Computed values

Within r2SCAN, Pt$_2$GaCrO$_8$ (Cmmm) (at T = 300 K) is found to have a median mean free path (MFP) of heat-conducting phonons of 84 nm, a median speed of heat-carrying phonons of 3.7 km/s and a median τ$_{ph}$ (heat carriers) of 20 ps.
Hole carriers in K$_2$ReH$_9$ (P$\bar{6}$2m) was studied in HSE06 with spin–orbit coupling (remark: The holes are so heavy that they may hop rather than move in bands, which the calculation assumes), where its S at carrier concentration 1e+18 cm⁻³ and T = 300 K equals 712 μV/K, its S at carrier concentration 1e+19 cm⁻³ and T = 300 K equals 513 μV/K, its S at carrier concentration 1e+20 cm⁻³ and T = 300 K equals 314 μV/K and its S at carrier concentration 1e+21 cm⁻³ and T = 300 K equals 115 μV/K.